r²SCAN predicts that an O atom (bonded to 1 In and 2 Ga; 1.65 Å from the defect) at interstitial H (charge -1; as a hydroxyl; nearest metals Ga at 2.4 Å, In at 2.4 Å, In at 2.7 Å, Ga at 2.9 Å and In at 2.9 Å) in amorphous oxide with a metal composition of In:Ga:Zn = 5:1:3 (remark: such values missed their lab check; a learned potential made the glass; the structure isn't a minimum in HSE06; metals trap two of the electrons, and in HSE06 such forms are almost never as stable as charge +1; includes a lasting rearrangement of the glass) has a ¹⁷O NMR quadrupolar coupling parameter C_Q of 4.92 MHz and an EFG tensor asymmetry of 0.48. scalar-relativistic ωB97M-V predicts that the sodium–thallium neutral-atom pair in isolation (lowest state found, referenced to the free atoms) (remark: not checked against measurements; lacks spin-orbit coupling, which matters here) has a V(r = 2.6 Å) of -0.314 eV and a V(r = 2.8 Å) of -0.612 eV. TASK gives interstitial H near the Si(001)/Si4O5N2 interface (depth 0.5 Å in Si (interface 2), bonded to 1 N in charge state +1 and to 1 Si in charge state -1) (remark: one site in one model; a metastable level in HSE06; the same calculation in HSE06 missed its lab check) an Et − Ev (0/-1), Si of 0.60 eV. rev-vdW-DF2//r2SCAN+rVV10 gives H2 adsorbed on a full inhibitor layer of iodoethane (bound by EtI + H* → C2H5* + HI; 4.5 per nm²) on amorphous Al2O3 with 7.2 OH/nm² (slab cell with a surface area of 1.11 nm²) (remark: r2SCAN+rVV10 missed its lab check on layers' densities and losses; one patch of a glass that a learned potential made; the slab has a lower form) an energy of molecular adsorption, with negative values meaning bound of -0.11 eV. scalar-relativistic MP2 predicts that an isolated pair of neutral N and Mn atoms (lowest electronic state found, classical scattering by the repulsive part of the potential, by centre-of-mass energy) (remark: not checked against measurements; far from CCSD(T), as second order isn't enough) has a transport cross-section σtr at E = 100 eV of 1.85 Å², a transport cross-section σtr at E = 300 eV of 1.11 Å², a transport cross-section σtr at E = 1000 eV of 0.539 Å² and a transport cross-section σtr at E = 3000 eV of 0.222 Å². r2SCAN + Boltzmann transport with a constant mean free path predicts that NaCl-type zirconium monoarsenide (crystal structure from r2SCAN) (remark: this method missed its lab check; the lattice has imaginary phonons at 295 K in one or more functionals) has an apparent carrier concentration from the magnitude of the mean Hall coefficient at 295 K of 3.15 ×10²² cm⁻³ and a Hall mobility per nanometre of carrier mean free path (T = 295 K) of 1.93 cm2/V·s. r2SCAN+rVV10 with HSE06 band edges + a hydrogenic model with r2SCAN's band mass gives a niobium-on-molybdenum substitution (Nb(Mo)) in 3R-moly disulfide (best-case growth conditions for incorporation, μ_Nb = -3.17 eV and μ_Mo = -2.47 eV with the elemental standard states as zero) (remark: not checked against measurements) a formation energy (charge 0, Fermi level at VBM) of 0.12 eV. rev-vdW-DF2 gives H2 adsorbed on the bare (0001) facet of Co (coverage 1.19 per nm², reacted: split into 2 × H (on Co), 1 H-H bond opened) (remark: the same calculation in r2SCAN+rVV10 missed its lab check; other products may be lower) a reactive adsorption energy from the gas (negative if exothermic) of -0.74 eV. CCSD(T)//ωB97X-D3(BJ) predicts that the gas-phase dissociation ZnMe2(PH3) → ZnMe(PH3) + CH3 (remark: not checked against measurements) has a bond dissociation energy D_0 of 3.24 eV. HSE06 on r2SCAN geometries predicts that an H atom (neighbours In at 1.88 Å (which has 5 O), In at 2.16 Å (5 O), In at 2.44 Å (5 O); nearest O at 2.55 and 2.58 Å) at an O vacancy holding one H (charge +1; as H on metal; the missing O was bonded to 4 In; nearest metals In at 2.0 Å, In at 2.4 Å, In at 2.5 Å, In at 2.6 Å and In at 3.2 Å) in amorphous indium-gallium oxide (3:1 In:Ga) (remark: such values missed their lab check, which had only other elements; a learned potential made the glass; the sign means little, as η is near 1) has a ²H quadrupole coupling constant C_Q of -0.027 MHz and an EFG tensor asymmetry of 0.92. r2SCAN on r2SCAN+rVV10 geometries predicts that one N2 molecule in amorphous sp²-BN (at one cell's bottleneck, in a ring of 8 B and 8 N atoms, centred 2.1 Å from the nearest atom of the undisturbed glass, closest contact N to B 1.97 Å) (remark: not checked against measurements; the glass is a bond-switching model; for the intact gas, which may also react with the glass) has an activation energy of permeability (peak of the lowest-barrier path across the glass, gas-phase reference) of 1.91 eV and an Ea for diffusion (highest transition state on the easiest route through the glass vs. the most stable site) of 1.54 eV. ωB97M-V//r2SCAN+rVV10 gives the reaction O-[C3H9Si]* + HfCl4 → O-HfCl3* + [C3H9Si]Cl at a full inhibitor layer of (dimethylamino)trimethylsilane (bound by SiMe3(NMe2) + H* → SiC3H9* + C2H7N; 2.0 per nm²) on β-Si3N4(0001) with 6.0 OH/nm² and 6.0 NH/nm² (slab cell with a surface area of 1.50 nm²) (remark: not checked against measurements; the slab has a lower form) a ΔE‡ relative to the separated reactants of 1.23 eV, a surface reaction barrier starting from the adsorbed state of 1.63 eV, a reaction energy with the products still adsorbed, referenced to the separated reactants of 0.26 eV and a reaction energy from the separated reactants to the separated products of 0.51 eV. vdW-DF2 gives ClF3 adsorbed on bare W(110) (coverage 0.88 per nm², reacted: split into Cl (on W) and 3 × F (on W), 3 Cl-F bonds opened) (remark: the same calculation in r2SCAN+rVV10 missed its lab check) a reactive adsorption energy from the gas (negative if exothermic) of -12.39 eV. RPBE//rev-vdW-DF2 predicts that ZrCl4 (zirconium chloride) (P2/c) (remark: not checked against measurements; has imaginary modes) has a heat of formation at 298 K from solid zirconium and Cl2 gas at 1 bar, with harmonic phonons of -1.746 eV atom⁻¹. optB88-vdW//rev-vdW-DF2 predicts that the reaction IrCp(CO)2* → Ir(CO)2* + (Cp)* on Ir(211) (remark: the same calculation in rev-vdW-DF2 missed its lab check; the barrier may be too low, as DFT didn't follow the whole path; it probably has a faster way to split; an earlier saddle may be higher; the top lies below the separated reactants or products) has an apparent activation barrier, referenced to the gas-phase reactant of -4.76 eV. GGA-PBEsol gives the solute element Ru at the (111)-oriented free surface of Cu (copper) (Fm-3m) (stepped (557) surface, no reconstruction, close-packed A steps separated by 12.4 Å terraces, one step-edge Cu replaced by Ru every 7.6 Å along the edge) a vertical distance above the unrelaxed step edge of -0.11 angstrom, a Δx from the unrelaxed step edge (+x towards the lower terrace) of -0.06 angstrom and a minimum Ru-Cu distance of 2.48 angstrom. rev-vdW-DF2 gives a (100) slab of Mo5Si3 (pentamolybdenum trisilicide) (I4/mcm) (outer planes as cut: Mo2/Si2/Mo2/Mo2Si2 at depths of 0.0/0.6/1.4/2.2 Å, axes: 9.7 × 9.7 × 4.9 Å) (remark: not checked against measurements) a surface energy of 3.04 J/m². dielectric-dependent range-separated hybrid r2SCAN predicts that free-standing monolayer InSe has a calculated band gap of 3.18 eV. harmonic transition-state theory on r2SCAN+rVV10//rev-vdW-DF2 predicts that CCHCHCHCHCC* + O* → CCHCHCCHCC* + OH* on Mo(110) (remark: the same calculation in rev-vdW-DF2 missed its lab check on barriers) has a log₁₀(k1/s⁻¹), forward step, per site with θ = 1 for each adsorbed reactant, T = 200 °C of -3.3, a log₁₀(k1/s⁻¹), forward step, per site with θ = 1 for each adsorbed reactant, T = 300 °C of -0.4, a log₁₀(k1/s⁻¹), forward step, per site with θ = 1 for each adsorbed reactant, T = 400 °C of 1.6 and a log10 of the reverse rate constant in s⁻¹ at 300 °C, per site at unit coverages of 6.4. r2SCAN + one-dimensional multiphonon theory with HSE06 coupling predicts that a rhodium-on-silicon substitution (Rh(Si)) in zinc blende SiGe (F-43m) (ordered-alloy cell, N↑ − N↓ equivalent to 1 μB with defect charge 0 and 0 μB with defect charge -1) (remark: the same atoms are lower as another defect; the carrier changes its orbital on the way; a real capture probably passes through an excited state; from an extrapolated curve; other routes probably dominate; such values missed their lab check badly, and real capture can be far faster) has a direct non-radiative multiphonon capture cross-section for holes at room temperature, defect initially in charge state -1 of 4.4e-19 cm². r2SCAN+SOC predicts that LuCu2 (Imma) (r2SCAN structure, axes a < b < c) has a G/A (ballistic) across (001) of 0.519 ×10¹⁵ S/m², a G/A (ballistic) across (100) of 0.763 ×10¹⁵ S/m², a G/A (ballistic) across (010) of 0.523 ×10¹⁵ S/m², a G/A (ballistic) across (110) of 0.749 ×10¹⁵ S/m², a G/A (ballistic) across (101) of 0.710 ×10¹⁵ S/m² and a G/A (ballistic) across (011) of 0.525 ×10¹⁵ S/m². rev-vdW-DF2 gives the band of the Mo-O stretch of OH bonded to Mo (one mode per cell) at the reacting site after the step O-MoCl4* + H2O + H2O → O-MoCl3(OH)* + HCl + H2O (earlier: MoCl5 binds at O-H and loses Cl as HCl) on low-cristobalite SiO2(101) (single-silanol coverage: 4.9 nm⁻²) (A_cell = 1.6 nm²) (remark: such values missed their lab check in r2SCAN+rVV10; the product may have lower forms) a ν̃_harm of 681 cm⁻¹. a collision-limit estimate on ωB97M(2)//PBE0-D3(BJ) predicts that the gas-phase reaction AlMe2(iPr-amd) → AlMe2 + iPr-amd (iPr-amd: N,N'-diisopropylacetamidinato) (remark: not checked against measurements) has an upper-limit estimate of log10(k∞ / s⁻¹) at T = 200 °C of -36.4, an upper-limit estimate of log10(k∞ / s⁻¹) at T = 300 °C of -26.5 and an upper-limit estimate of log10(k∞ / s⁻¹) at T = 400 °C of -19.6. ωB97M-V//ωB97X-D3(BJ) gives the gas-phase dissociation Mo(OH)2⁺ → Mo(OH) + OH⁺ (remark: not checked against measurements) a 0 K dissociation energy of 10.18 eV.